According to DFT (r2SCAN), the 13 O atoms (those within 4 Å of the defect) at an O vacancy (charge 0; the missing O was bonded to 3 In and 1 Zn; nearest metals Zn at 1.7 Å, In at 1.8 Å, In at 2.6 Å, In at 3.1 Å and In at 3.3 Å) in a-InGaZnO4 obtained at a quenching rate of 3 K ps⁻¹ (remark: not checked against measurements; a learned potential made the glass) has an average O 1s XPS binding-energy shift (initial-state approximation, referenced to the same atoms without the defect) of -0.08 eV.